YPtAl in Pnma; OFR2 (remark: doubtful: it includes the strain energy of another functional's geometry); formation energy per atom: -1.19 eV atom⁻¹
trigonal palladium silicide in P31m, magnesium substitutional on palladium (4-fold site), 1 in 18; HSE (remark: doubtful: it includes the strain energy of another functional's geometry); energy of substitution: 1.27 eV
hexagonal Pt₅Ni(10-10) slab in P-62m, 8.1 Å film; PET-OMat-S (machine-learned potential); surface energy: 1.93 J m-2
rhombohedral La₂NiCuO₆(11-20) slab in R-3, 8.2 Å film; r²SCAN; average nearest-neighbor distance: 1.973 Å; geometric slab thickness excluding atomic radii: 7.475 Å; minimum nearest-neighbour distance: 1.808 Å